crystal & space group & system & method & remark & energy of substitution [eV] \\
\hline
HfNb2C2 & C2/m & substitutional Zr impurity at the Hf site (ZrHf), 1 in 7 & r²SCAN+SOC & doubtful: it includes the strain energy of another functional's geometry & 0.00 \\
Nb2Pd4InGa & Pmmm & substitutional Zn impurity at the Pd site (ZnPd), 1 in 16 & PBEsol & - & 0.90 \\
BaPt4Ge12 & Im-3 & Cu substituting for Pt, 1 in 8 & r2SCAN & - & 1.71 \\
HfMn2Ga5 & C2/m & substitutional Ta impurity at the Hf site (TaHf), 1 in 4 & MACE-MPA-0 (machine-learned potential) & - & 1.03 \\
Mg3NbCo8 & P3m1 & substitutional Cd impurity at the Mg site (CdMg) (next to 12 Co, 3 Mg and 1 Nb), 1 in 9 & r2SCAN & - & 0.37 \\
Cd6S5Se & R3 & Zn substituting for Cd (site 1 of 4), 1 in 12 & r²SCAN+D4 & - & -0.26 \\
AgCd2AlO4 & I-42m & Zn substituting for Cd, 1 in 8 & r2SCAN & - & -0.80 \\
Ba2AuAg3Sn4 & C222 & substitutional Cs impurity at the Ba site (CsBa), 1 in 6 & MACE-MPA-0 (machine-learned potential) & - & 1.81 \\